Calculated properties

## Cr2 O4 Zn1 (I4$_1$/amd, #141), P$_{\mathrm{O}}$ center, on 1 of 16 sublattice sites
r2SCAN+rVV10 results
net spin magnetization integrated over the cell: 1 μ_B
maximum site-projected spin moment: 2.447 μ_B

## BaScAlB2O7 (R3)
DFT (PBEsol) results
remark: doubtful: it includes the strain energy of another functional's geometry
heat of formation: -2.94 eV/atom

## Si2CGe (P3m1), (11-20) surface, 3.5 Å film
PBEsol+D3(BJ) results
remark: doubtful: it includes the strain energy of another functional's geometry
specific surface energy: 0.74 J m-2

## AlBAs2 (R3m), (11-20) surface, 9.2 Å film
PBE0@PBE results
computed direct band gap: 2.128 eV